r2SCAN molecular dynamics run on rearranged form of amorphous Si3N4 with F and NH, one impact of a neutral 50 eV Ar atom, incident along the normal, on a line that passes 0.33 Å from H 1.0 Å below the top and 0.78 Å from N 1.8 Å below the top, slab at 0 K, depths below the host's highest atom, negative above it (remark: one trajectory, not a mean; a learned potential made the glass) finished: kinetic energy of the target slab 24 fs into the simulation = 12.59 eV, kinetic energy of the target slab 30.1 fs into the simulation = 13.64 eV, kinetic energy of the target slab 44.2 fs into the simulation = 15.48 eV, kinetic energy of the target slab 77.4 fs into the simulation = 21.52 eV, kinetic energy of the target slab 198.6 fs into the simulation = 13.88 eV, kinetic energy of the target slab 279.6 fs into the simulation = 12.33 eV